(101)-oriented α-cristobalite SiO$_{2}$ with a single-silanol surface concentration of 4.9 × 10¹⁴ cm⁻², O atom (in C9H17HfN2O3; bonded to H and O; donating an H bond to O) of the adsorbed product of the step O-Hf(C5H5)(NMe2)2* + O3 → O-Hf(C5H5)(NMe2)(NMeCH2-OOOH)* (earlier: HfCp(NMe2)3 binds at O-H and loses NMe2 as HNMe2), coverage 0.61 per nm² by HSE06 ΔSCF on r2SCAN+rVV10 geometries (remark: its lab check passed, but had no case like this; the product may have lower forms; less sure, as electrons probably drifted into a level that the hole pulls down) => core-level O 1s binding energy (from the vacuum level of the adsorbate-free surface, calibrated to one measured line) 539.25 eV, core-level O 1s binding-energy shift (relative to the substrate's own line) 1.29 eV
hydroxylated α-Al2O3(0001), with 15.3 bridging OH per nm², O atom (in C2H7OSi; bonded to H and Si; accepting an H bond from O, donating an H bond to O) of the adsorbed product of the step O-SiMe2(NMe2)* + H2O → O-SiMe2(OH)* + HNMe2 (earlier: SiMe2(NMe2)2 binds at O-H and loses NMe2 as HNMe2), coverage 0.73 per nm² by PBEsol ΔSCF on r2SCAN+rVV10 geometries (remark: its lab check passed, but had no case like this; the product may have lower forms) => core-level O 1s binding energy (from the vacuum level of the adsorbate-free surface, calibrated to one measured line) 536.11 eV, core-level O 1s binding-energy shift (relative to the substrate's own line) 1.77 eV
clean m-HfO$_{2}$($\bar{1}$11), surface O atom (bonded to 2 Hf, and to Al of the adsorbate; level with the adsorbate-free surface's top heavy atom) beside intact adsorbed AlEt3, coverage 0.76 per nm² by PBEsol ΔSCF on r2SCAN+rVV10 geometries (remark: its lab check passed, but had no case like this) => core-level O 1s binding energy (from the vacuum level of the adsorbate-free surface, calibrated to one measured line) 535.28 eV, core-level O 1s binding-energy shift (relative to the substrate's own line) -0.37 eV